When the (210) surface of NbFe2 (space group Fd-3m) is calculated with r²SCAN, the surface energy is 2.8 J m-2. When Sr3LuScO6 (space group R-3c) is calculated with HSE, the computed band gap is 5.4 eV. When WTiNaRb₄O₃F₉ (space group No. 6) is calculated with r²SCAN, the G is 16 GPa and the E-modulus is 42 GPa. When Ba4Sm2Cu5SbO14 (space group P4/mbm) is calculated with r²SCAN, the formation energy from the elements is -2.2 eV/atom. We ran r2SCAN+rVV10, against HSE06's band edges on an As-on-Se substitution in PbSr₃Se₄ (space group No. 65) and found that its dopant acceptor ionisation energy from the valence-band edge is 0.84 eV and its deepest defect energy level (above the VBM or below the CBM, whichever is closer) is 0.84 eV. When the (0001) face of Ir₃Nb₄B₆ (space group No. 187) is calculated with r²SCAN, the surface energy is 2.0 J m-2. When SnRb₂Te₃ (space group No. 2) is calculated with r2SCAN+rVV10, the net magnetic moment μ is 0.0 μB per atom. We ran DD-RSH-CAM with spin-orbit coupling on ZnBe₃Po₄ (space group No. 156) and found that its computed DD-RSH-CAM minimum direct gap minus fundamental gap is 0.00 eV. When the (001) face of U₂CaO₂Cl₁₀ (space group No. 2) is calculated with HSE06, as a correction to r2SCAN+rVV10, the HSE06 ionisation potential (IP) is 8.88 eV. We ran r²SCAN on the (001) face of PtTa (space group No. 51) and found that its surface energy is 2.2 J m-2. We ran r2SCAN+rVV10 on TlAgCd2S4 (space group P2221) and found that its G is 14 GPa and its E-modulus is 39 GPa. We ran r²SCAN on Mg3Cd2S5 (space group I-4m2) and found that its formation energy from the elements is -1.3 eV/atom. When Zr3Ru2Sn2 (space group I4/mmm) (no spin) is calculated with r²SCAN, the crystal density is 8.23 g cm⁻³, the crystal binding energy relative to isolated atoms is 5.58 eV/atom and the DOS at EF is 0.738 per eV per atom. We ran MS2 on Lu6Pt7Cu (space group R-3) and found that its formation energy from the elements is -1.1 eV/atom. When YGe (space group Cmcm) is calculated with r²SCAN, the crystal density is 5.87 g cm⁻³, the energy relative to the most stable decomposition products is 28 meV/atom, the crystal binding energy relative to isolated atoms is 4.95 eV/atom and the DOS at EF is 0.46 per eV per atom. When Cs3Cu2Cl5 (space group Pnma) is calculated with derived from HSE06, and from the study of self-trapping (r2SCAN+rVV10, with the carrier's self-interaction removed), the computed bandgap minus the depth of the self-trapped hole (STH) level is 2.94 eV. We ran GGA-PBEsol on Hf₂N₂Te (space group No. 164) and found that its crystal density is 10.64 g cm⁻³, its energy relative to the most stable decomposition products is 3 meV/atom and its DOS at EF is 0.12 per eV per atom. We ran HSE on cubic antiperovskite SnCa₃O and found that its formation energy from the elements is -1.7 eV/atom. We ran r²SCAN on Sn₂(AsO₄)(PO₄)(OH)₂·2H₂O (space group No. 1) and found that its computed band gap is 4.1 eV. When Ba2Bi2O5 (space group Pbam) is calculated with r²SCAN, the formation energy from the elements is -2.1 eV/atom. We ran HSE on SnMgP₂ (space group No. 33) and found that its computed smallest direct gap is 2.21 eV, its computed E_gap with SO coupling is 2.20 eV, its crystal density is 3.41 g cm⁻³ and its energy relative to the most stable decomposition products is -2 meV/atom. We ran HSE on CsGaH2 (space group Cmcm) and found that its computed smallest direct gap is 1.57 eV and its computed E_gap with SO coupling is 1.49 eV. We ran r²SCAN on Mn3ZnC (space group Pm-3m) and found that its atomic volume is 13 Å³/atom. We ran r²SCAN on the (112) face of TaCu₅Nd₂Ba₄O₁₄ (space group No. 123) and found that its WF is 4.2 eV.